Simulation summary

* thermal ALD of rhodium on Rh(111) with RhCp(C2H4)2 as the precursor, O2 as the first co-reactant and H2 as the second, doses: 10 Pa for 2 s then 100 Pa for 10 s then 100 Pa for 10 s, with 5 s purges: a mean-field microkinetic model on RPBE//rev-vdW-DF2 (worse than guessing on published processes) (remark: this model missed its lab check; the model has no sink for the precursor's carbon, so any that stays limits growth; no growth of Rh; that may be false, as this functional puts deposition too far uphill) net Rh growth per cycle (100 °C) 0.00 atoms/nm², net Rh growth per cycle (200 °C) 0.00 atoms/nm², net Rh growth per cycle (300 °C) 0.00 atoms/nm²